Calculated properties

compound; symmetry; system; functional; remark; result
Si0.5Ge0.5(100)-(2×1), with one Cl on each dimer atom; -; "Al atom (in C4H10AlO; bonded to O and C, and to Cl of the surface) of reacted AlMe2(OiPr) (split into C4H10AlClO (with Cl from the slab, with no bond to the surface) and CH3 (on Ge)), coverage 0.82 per nm²"; r2SCAN ΔSCF on r2SCAN+rVV10 geometries; "its lab check passed, but had no case like this; one random arrangement of the alloy; its calibration, in a metal, may not carry over; other products may be lower"; Al 2p3/2 BE (vs. E_vac of the adsorbate-free surface, one-point calibration to experiment) 79.65 eV
SiOₓ glass (x = 1.75, simulated as Si40O70); -; reaction Si-O + HBr → Si-Br + H-O of one molecule with one Si-O bond, attack at the Si of one SiO4 unit, 1.62 Å bond taken as typical, leaving O shared by 2 Si with a bridging angle of 127°; PBE0-D3(BJ) on r2SCAN+rVV10 geometries; "barely checked against measurements; the glass is a bond-switching model; probably about 0.2 eV too low, to judge by coupled cluster on molecules; the attacked bond doesn't fully break"; "saddle-point energy (isolated molecule + pristine glass taken as zero) 1.64 eV; energy barrier relative to the most stable pre-reaction complex at the bond 1.81 eV"
an O vacancy with added S near the interface of SiO2 on the polar faces of 4H-SiC; -; 0.7 Å into the amorphous SiO2 from interface 2, the C face, (000-1), of 4H-SiC against SiO2; r²SCAN; "one site in one model; shallow levels aren't counted"; q (stable for all E_F in the 4H-SiC gap) 0.00 e
wurtzite AlN; P63mc; Hf on Al's site next to a vacancy of Al, charge -1, spin 1/2, about C1 symmetry, nucleus: Al with 4 N at 1.88 to 1.90 Å, 4.6 Å from the atom with the most spin; DD-PBE0 on HSE06 geometries; the isotropic part lacks core polarization; "²⁷Al Fermi contact coupling A_iso 5.61 MHz; ²⁷Al anisotropic hyperfine constant b (A∥ = a + 2b) 1.10 MHz"
amorphous In-Ga-Zn-O (In:Ga:Zn = 1:3:6); -; "Zn atom (bonded to 2 O and 1 H; to 3 O without the defect; 1.48 Å from the defect) at an O vacancy holding one H (charge -1; as H on metal; the missing O was bonded to 1 Ga and 3 Zn; nearest metals Zn at 1.5 Å, Ga at 1.7 Å, Zn at 2.0 Å, Zn at 2.3 Å and Ga at 3.5 Å)"; HSE06 on r2SCAN geometries; "such values missed their lab check; a learned potential made the glass; metals trap two of the electrons, and in HSE06 such forms are almost never as stable as charge +1"; ⁶⁷Zn quadrupolar coupling constant C_Q 13.9 MHz
gas-phase dissociation NbCl5(NHMe2)⁺ (in loosely held pieces) → NbCl5⁺ + HNMe2; -; -; ωB97M-V//ωB97X-D3(BJ); not checked against measurements; fragmentation energy at 0 K 2.56 eV
indium gallium zinc oxide (InGaZnO4); P2/m; substitutional aluminum impurity at the gallium site complexed with a gallium vacancy, ordered-cation model, N↑ − N↓ equivalent to 1 μB at q = -2 and 0 μB at q = -3, q = -3 not in its lowest-energy configuration but a metastable one; HISS; such values missed their lab check; "vertical emission energy for radiative electron capture at charge state -2 0.21 eV; E_opt (vertical), electron photoionization to the conduction band from charge -3 3.09 eV; E_em for hole capture at q = -3 (vertical, if radiative) 0.95 eV; E_abs for hole photoemission to the valence band from q = -2 (vertical) 3.83 eV"
elementary step cyclo[C(C(CH2)(CH3))CHCHC(CH3)(O)CHCH]* -> cyclo[C(C(CH)(CH3))CHCHC(CH3)(O)CHCH]* + H* on the Ru(10-11) surface; -; -; harmonic transition-state theory on rev-vdW-DF2; this method missed its lab check on barriers; log10 of the reverse rate coefficient in s⁻¹ per surface site at 300 °C, for unit coverages of the reacting species 5.5
amorphous In-Ga-Zn-O (In:Ga:Zn = 2:1:3); -; O atom (bonded to 2 In and 1 Zn at 1.89 to 2.08 Å), defect-free quenched configuration #6; r2SCAN with semicore states; "such values missed their lab check; a learned potential made the glass"; ¹⁷O NMR quadrupolar coupling parameter C_Q 4.76 MHz
amorphous In-Ga-Zn-O (In:Ga:Zn = 1:4:1); -; "Zn atom (bonded to 4 O; 3.35 Å from the defect) at an O vacancy with one H 2.5 Å away (charge +1; as H on metal; the missing O was bonded to 3 Ga; the metals nearest to the vacant site are Ga at 1.8 Å, Ga at 2.2 Å, Ga at 2.3 Å, Zn at 2.8 Å and Ga at 3.1 Å)"; LAK on r2SCAN geometries; "such values missed their lab check; a learned potential made the glass"; ⁶⁷Zn quadrupolar coupling constant C_Q -28.1 MHz
amorphous La2Si2O7 network; -; reaction La-O + H2S → La-SH + H-O of one molecule with one La-O bond, for one 2.43 Å La–O linkage taken as typical, its attacked La having 6 bonds to O and its outgoing O having 1 to Si and 2 to La, at 116° and 136° to the linkage; r2SCAN+rVV10; "barely checked against measurements; a learned potential made the glass; other bonds change too; probably about 0.2 eV too low, to judge by coupled cluster on molecules; the search is unsure in glasses with a metal; the attacked bond doesn't fully break; a higher saddle may lie on the way"; "saddle-point energy (isolated molecule + pristine glass taken as zero) 1.37 eV; energy barrier relative to the most stable pre-reaction complex at the bond 0.64 eV"
4H-carborundum; -; substitutional beryllium impurity at the silicon site complexed with a substitutional magnesium impurity at the silicon site, hh configuration (hexagonal Si site + hexagonal Si site), total magnetic moment 2 μB for q = 0 and 1 μB for q = -1, metastable configuration for q = -1; r²SCAN; "the spin is unsure; such values missed their lab check"; photoluminescence linewidth at 0 K for recombination of a conduction-band electron with the defect in charge state 0 0.30 eV
nickel (Ni); Fm-3m; [100] tensile deformation with full transverse and shear relaxation; r²SCAN; "not checked against measurements; in PBEsol an instability sets in before the peak"; engineering strain at the peak of the tensile stress–strain curve 32.5 %
zirconium(IV) oxide (ZrO2); Pca2_1; polar orthorhombic, shortest axis b and longest a, tensile loading along [001] with the other five stress components relaxed; r²SCAN; "not checked against measurements; the functionals may not fail in the same way"; engineering strain at the peak of the tensile stress–strain curve 7.9 %
AlH(CH3)2 on Al-terminated Al3Ti(110) with 15.0 F atoms per nm² preadsorbed; -; surface cell area 1.4 nm²; rev-vdW-DF2; "this method missed its lab check on clean surfaces; the surface itself rearranges; an adsorbed state may be short-lived; the layer has a lower arrangement that the search missed; may include a further rebuilding of the surface; it binds differently on the clean surface"; adsorption energy penalty vs. the clean surface (positive = weaker binding) 0.51 eV
c-boron nitride; -; substitutional carbon impurity at the boron site complexed with a substitutional magnesium impurity at the boron site, charge -2, C1 symmetry, local vibrational mode: the only one; r²SCAN; may lie within the host's longitudinal optical band; harmonic frequency ω 1349 1/cm
the reaction 2 Ni(CH2CHCH2)Cp(g) + 7 Al(CH3)3(g) + 17/2 H2(g) → Ni2Al3(s) + 2 Al(CH2CHCH2)(CH3)2(g) + 2 AlCp(g) + 17 CH4(g); -; -; CCSD(T) with measured sublimation enthalpies and rev-vdW-DF2's formation energy of the solid; -; change in enthalpy on reaction, ΔH, at 298 K -11.64 eV
wurtzite ZnO; P63mc; S on O's site next to a vacancy of Zn, charge -1, spin 1/2, about Cs symmetry, nucleus: O with 4 Zn at 1.96 to 1.98 Å, 3.48 Å from the atom with the most spin, mean of 2 alike; r2SCAN on HSE06 geometries; this charge is never the stable one; "¹⁷O quadrupolar coupling constant C_Q -0.51 MHz; atomic spin population (Voronoi partitioning) 0.015 electrons"
chlorine transfer to the surface (SiHCl3* → SiHCl2* + Cl*) on Si-terminated TaSi2(10-12) with an initial Si adatom density of 11.8 nm⁻²; -; surface cell area 1.53 nm²; r2SCAN+rVV10//rev-vdW-DF2; not checked against measurements; ΔE_r (each adsorbed species calculated separately) -1.17 eV
gaseous Co(MeCp); -; name: (methylcyclopentadienyl)cobalt; binary-encounter-Bethe (BEB) theory on G0W0 levels//ωB97X-D3(BJ); not checked against measurements; "total electron-impact ionization cross section Q_ion(50 eV) 19.1 Å²; total electron-impact ionization cross section Q_ion(70 eV) 20.3 Å²; total electron-impact ionization cross section Q_ion(100 eV) 20.1 Å²; total electron-impact ionization cross section Q_ion(200 eV) 16.6 Å²; total electron-impact ionization cross section Q_ion(500 eV) 10.3 Å²; total electron-impact ionization cross section Q_ion(1000 eV) 6.38 Å²"
Lu-doped polar orthorhombic Hf0.5Zr0.5O2 (Pca2₁) with Lu on 6.25% of cation sites and charge-compensating vacancies on 1.56% of O sites; -; Hf15Zr15Lu2O63 SQS supercell, one configuration, matched to the polar phase's (111) plane at 0% biaxial strain, own lowest-energy orientation; HSE06 on r2SCAN+rVV10 geometries; not checked against measurements; "highest occupied level relative to that of the polar Pca2_1 film, aligned at the anions 0.00 eV; conduction-band offset relative to the polar Pca21 film (anion-aligned) 0.00 eV"
c-boron monoarsenide; -; substitutional silicon impurity at the arsenic site complexed with a hydrogen interstitial defect, minimum-energy configuration at every charge state; DD-r2SCAN; not checked against measurements; "minimum principal component of the elastic dipole tensor for q = 0 (positive = expansive) 1.4 eV; intermediate eigenvalue of the elastic dipole tensor in charge state 0 (positive for lattice expansion) 2.1 eV; highest principal component of the elastic dipole tensor, P_max (charge state 0, positive for expansion of the host) 8.8 eV"
interstitial H near the interface of HfO2 on In-terminated InAs(001); -; 1.3 Å into the InAs from interface 1, the upper cation-terminated (001) face of InAs against HfO2, bonded to 1 O at charge +1, bonded to 1 O at charge -1, Fermi level at the VBM of InAs, against H2 molecules; HISS; "one site in one model; the H stays a proton, with its electrons on the stack's own atoms; its depth differs with its charge; not checked against measurements"; formation energy (q = -1) 0.92 eV
bare GaN(10-10); -; "surface Ga atom (bonded to 4 N, and to Al of the adsorbate; 1.1 Å below the adsorbate-free surface's top heavy atom) beside reacted AlMe2(OiPr) (split into C4H10AlO (on Ga and N) and CH3 (on Ga)), coverage 1.01 per nm²"; r2SCAN+rVV10; other products may be lower; "smallest bond length d(Ga–N) 1.87 Å; maximum Ga–N bond length 1.98 Å; Ga–Al(ads) bond length 2.53 Å"
fluorine-terminated silicon (100) in the 2×1 reconstruction (one F at each end of every dimer); -; one impact of a neutral 5 eV F atom, normal incidence aimed 1.31 Å from one Si and 0.63 Å from another, these lying 2.5 Å and 3.9 Å below the top respectively, slab at 0 K, at F_max on the projectile; r2SCAN+rVV10 on r2SCAN geometries; "not checked against measurements; one trajectory, not a mean"; potential energy relative to the slab at rest and the projectile at infinity -0.12 eV
gaseous COI2; -; name: diiodooxocarbon; G0W0@ωB97X-D3(BJ)//ωB97X-D3(BJ); -; "E_B of occupied level 1 (numbered from the HOMO, degenerate levels grouped) 9.9 eV; E_B of occupied level 2 (numbered from the HOMO, degenerate levels grouped) 10.3 eV; E_B of occupied level 3 (numbered from the HOMO, degenerate levels grouped) 10.5 eV; E_B of occupied level 4 (numbered from the HOMO, degenerate levels grouped) 10.8 eV; E_B of occupied level 5 (numbered from the HOMO, degenerate levels grouped) 11.0 eV; E_B of occupied level 6 (numbered from the HOMO, degenerate levels grouped) 15.7 eV"
amorphous In-Ga-Zn-O (In:Ga:Zn = 10:1:1); -; "O atom (bonded to 3 In and 1 Zn; 3.85 Å from the defect) at interstitial H (charge -1; as a hydroxyl; nearest metals Zn at 2.5 Å, In at 2.6 Å, In at 2.8 Å, In at 2.9 Å and In at 3.3 Å)"; HSE06 on r2SCAN geometries; "such values missed their lab check; a learned potential made the glass; it may ionize in a larger cell; metals trap two of the electrons, and in HSE06 such forms are almost never as stable as charge +1"; ¹⁷O NMR quadrupolar coupling parameter C_Q 4.45 MHz
ordered Mg0.25Zn0.75Se; P-43m; substitutional tin impurity at the selenium site, alloy with ordered site occupancies; HSE06; this charge state isn't settled; "nearest-neighbor Sn-Zn distance (charge state +1) 2.58 Å; off-centre displacement of the Sn atom at charge +1 0.65 Å; nearest-neighbor Sn-Zn distance (charge state 0) 2.55 Å; off-centre displacement of the Sn atom at charge 0 0.57 Å; nearest-neighbor Sn-Zn distance (charge state -1) 2.52 Å; off-centre displacement of the Sn atom at charge -1 0.13 Å"
non-crystalline In-Zn oxide of metal composition In:Zn = 2:1; -; "O atom (bonded to 3 In; 3.39 Å from the defect) at an O vacancy holding two H (charge 0; as two H on metals; the missing O was bonded to 4 In; nearest metals In at 1.9 Å, In at 2.1 Å, In at 2.4 Å, In at 2.6 Å and In at 3.4 Å)"; HSE06 on r2SCAN geometries; "such values missed their lab check; a learned potential made the glass"; ¹⁷O NMR quadrupolar coupling parameter C_Q 5.83 MHz
the reaction CoH(PF3)4(g) + Si2Cl6(g) + 5/2 H2(g) → CoSi2(s) + 4 PF3(g) + 6 HCl(g); -; -; optB88-vdW//rev-vdW-DF2; this method missed its lab check, putting depositions too far uphill; "reaction energy without zero-point or thermal corrections 5.48 eV; ΔG at 200 °C with each gas at 1 bar 1.13 eV; ΔG at 300 °C with each gas at 1 bar 0.29 eV; ΔG at 400 °C with each gas at 1 bar -0.54 eV"
rock-salt MgO co-substituted with 2 Al at Mg sites and 2 N at O sites in 16 formula units; -; lowest arrangement found, stress-free, space group Fmmm, pseudocubic axes a ≤ b ≤ c, single domain at 0 K and fixed strain; PBEsol; "not checked against measurements; r2SCAN+rVV10 misses the rise in permittivity seen in real (Be,Mg)O films"; "secant permittivity along c between ±1 MV/cm 13.0; c-axis induced polarization at E = 1 MV/cm 1.07 μC/cm2; charged energy density for a c-axis field of 1 MV/cm 0.53 J/cm³"
amorphous In-Ga-Zn oxide (In:Ga:Zn = 1:2:1); -; "Ga atom (bonded to 4 O; 3.07 Å from the defect) at an O vacancy holding one H (charge -1; as H on metal; the missing O was bonded to 1 In, 1 Ga and 1 Zn; nearest metals In at 1.6 Å, Zn at 1.9 Å, Ga at 2.1 Å, Ga at 3.1 Å and Ga at 3.3 Å)"; r²SCAN; "such values missed their lab check; a learned potential made the glass; it may ionize in a larger cell; metals trap two of the electrons, and in HSE06 such forms are almost never as stable as charge +1; includes a lasting rearrangement of the glass; the sign means little, as η is near 1"; "⁷¹Ga quadrupole coupling constant (C_Q) -19.9 MHz; asymmetry parameter η of the electric field gradient tensor 0.91"